First-principles data

[PBEsol] ZrZn₂Sb (#119): Debye temperature Θ_D from the average sound velocity = 366.5 K